Calculated properties

Within r2SCAN+rVV10, the clean GaAs(110) surface after uptake of 17.7 F atoms/nm² (A = 1.35 nm² per surface cell) (remark: a rebuilt layer, which a real surface needn't reach; from a provisional projection) is found to have a ⟨ICOHP⟩ of intact Ga–As back bonds, before modification, surface Ga sites taking up 1 added F of -4.89 eV and a mean ICOHP of the intact Ga–As back bonds after modification, for surface Ga bonded to 1 added F of -5.01 eV.